Simulation summary

When Pd2GaSb [P21/c, no. 14] is calculated with HSE06, the computed band gap with spin-orbit coupling is 0.00 eV.
When HfFe4B [P6/mmm, no. 191] is calculated with r²SCAN, the states at the Fermi level per eV per atom of its element (Hf 5d) is 0.49, the states at the Fermi level per eV per atom of its element (Fe 3d) is 0.49 and the states at the Fermi level per eV per atom of its element (B 2p) is 0.19.